DFT results

At the LAK level, WMoRu4Ir2 (space group Amm2) shows an average DOS within approximately ±0.2 eV of the Fermi level of 0.564 states/eV per atom.